Simulation summary

With scalar-relativistic Hartree-Fock, we obtain for an isolated neutral Li–Nb atom pair (lowest electronic state found, head-on collision, vs. center-of-mass energy) (remark: not checked against measurements) a distance of closest approach (at 1 eV) of 1.982 Å, a distance of closest approach (at 3 eV) of 1.660 Å, a distance of closest approach (at 10 eV) of 1.304 Å, a distance of closest approach (at 30 eV) of 1.007 Å, a distance of closest approach (at 100 eV) of 0.721 Å and a distance of closest approach (at 300 eV) of 0.503 Å.